Simulation summary

PET-MAD-S 1.6 (machine-learned potential) run on NbYP2 (R-3m) (remark: without LO-TO splitting) finished: highest optical phonon frequency at Γ = 351 cm⁻¹
DFT (LDA) run on SrNa2GeBr6 (R3), on the lattice of Na2SrSnBr6 finished: calculated min. direct gap = 3.588 eV